First-principles data

α-cristobalite SiO₂(101) with 4.9 × 10¹⁴ OCH₃ cm⁻², etch step (*O)3Si(OCH3) + H2O(g) → (*O)3Si(OH) + CH3OH(g) (H2O replacing OCH3), 1.63 nm² supercell / r2SCAN+rVV10 (remark: charges from the smooth valence density) / Bader charge of the reacting Si atom at the transition state 3.25 e / Bader charge of the reacting H atom at the transition state 0.66 e
β-Si₃N₄(0001) slab capped with 6.0 NH₂/nm² and 6.0 NH/nm², etch step (*N)SiF3 + H(g) → *N• + SiHF3(g) (H• breaking the last Si-N back bond, from the Si side; once the site has reacted with 2 HF), 1.50 nm² supercell / r2SCAN+rVV10 (remark: the saddle covers only a later part of the step; charges from the smooth valence density) / Bader charge of the reacting Si atom at the transition state 3.13 e / Bader charge of the reacting N atom at the transition state -1.69 e / Bader charge of the reacting H atom at the transition state -0.66 e